First-principles data

zinc blende boron nitride, Co-for-B substitution (Co_B), charge 0, spin 1, about Cs symmetry, nucleus: B with 4 N at 1.55 to 1.58 Å, 2.58 Å from the atom with the most spin, mean of 2 alike | r2SCAN on HSE06 geometries (remark: in a test radical the isotropic part was over 25% off the all-electron value) | isotropic ¹¹B hyperfine coupling a 0.52 MHz | axial ¹¹B hyperfine coupling b (A∥ = a + 2b) 1.23 MHz